Simulation summary

Q: What does MACE-MPA-0 (machine-learned potential) give for SnCo2Fe in P4/mmm ((001) biaxial strain, ε = -0.8%)?
A: The mean atomic volume is 13.3 Å³ per atom.